First-principles data

formula	system	theory	remark	pressure coefficient of ε(0/-1) − E<sub>V</sub> [meV/GPa]	pressure dependence of the (0/-1) level depth below E<sub>C</sub>, d(E<sub>C</sub> − E<sub>T</sub>)/dP [meV/GPa]
alpha-quartz silicon(IV) oxide	Pt at the Si position, minimum-energy configuration at every charge state	DD-r2SCAN	a doubtful state; depends on the cell's size; not checked against measurements	78	51